{"compound": "α-Al2O3", "space_group": "R-3c", "system": "Tc on Al's site, charge 0, spin 1, about C1 symmetry", "method": "DD-PBE0 on HSE06 geometries", "total net spin on aluminum atoms [electrons]": 0.03, "total net spin on oxygen atoms [electrons]": 0.32, "total net spin on technetium atoms [electrons]": 1.66}